TaSi [Pnma] by r²SCAN => heat of formation -0.4 eV per atom
YCr [Pbcm] by r²SCAN => crystal density 4.97 g cm⁻³, energy relative to competing phases 54 meV/atom, crystal binding energy relative to isolated atoms 3.75 eV per atom, DOS at the Fermi level 0.55 per eV per atom
Ba3RuO6 [P21/c] by HSE06 => computed band gap 1.4 eV
RuSb2O6 [P42/mnm] by r²SCAN => maximum local moment m_max 0.14 μ_B, magnetization 0.02 T, Fermi-level spin polarization magnitude 86 %, energy of the lowest non-ferromagnetic order relative to the ferromagnetic state 7 meV per magnetic atom
CaCoCrWSe6 [P-1] by r²SCAN => crystal density 5.91 g cm⁻³, energy relative to competing phases 120 meV/atom, crystal binding energy relative to isolated atoms 4.17 eV per atom
barium nickel titanium oxide (BaNi2TiO6) [Cmc21] by r2SCAN+U => volume per atom 12 Å³ per atom
TiVSiO5 [C2/c] by r2SCAN+U => heat of formation -3.0 eV per atom
AgBI4 [Cmcm] by HSE06 => computed min. direct gap 2.55 eV
magnesium manganese oxide (Mg3Mn2O5) [R-3m] by r2SCAN+U => maximum local moment m_max 4.23 μ_B, magnetization 0.00 T, energy of the lowest non-ferromagnetic order relative to the ferromagnetic state -47 meV per magnetic atom
Ba3SrTi2Tc2O12 [Pn-3m] by r²SCAN => volume per atom 13 Å³ per atom
BeB4O6(OH)2(100) [P21] by r²SCAN => surface formation energy 0.5 J m⁻²
samarium ruthenium boride (SmRu2B2) [Fddd], (101) facet by r²SCAN => vacuum work function 3.7 eV